Compound & System & Functional & Shortest adsorbate-to-substrate H–Ru bond distance [Å] & d(C–Si) in the adsorbate [Å] & d(Si–H) in the adsorbate [Å] \\
\hline
SiH(CH$_{3}$)$_{3}$ adsorbed on Ru(0001) with an Cl precoverage of 5.9 nm⁻² & 1.02 nm² cell & rev-vdW-DF2 & 1.88 & 1.86 & 1.59 \\